DFT results

Crystal, Method, Lowest optical phonon at the zone centre (negative if imaginary) [cm⁻¹]
elpasolite BiNaCs2F6, DFT (PBEsol), 46.99